Calculated properties

According to N12, tetragonal AgB2CNiY (No. 119) has a formation energy of -0.3 eV atom⁻¹.